Computed values

[r2SCAN on HSE06 geometries] germanium (Ge), monovacancy, at the measured lattice, charge -3, spin 1/2, about C1 symmetry, nucleus: Ge with 4 Ge at 2.46 to 2.51 Å, 5.68 Å from the atom with the most spin (remark: probably depends on the cell's size; sensitive to the k-mesh; the isotropic part lacks core polarization): isotropic ⁷³Ge hyperfine constant = -6.38 MHz, uniaxial part (A∥ − A_iso)/2 of the Ge-73 hyperfine tensor = -1.17 MHz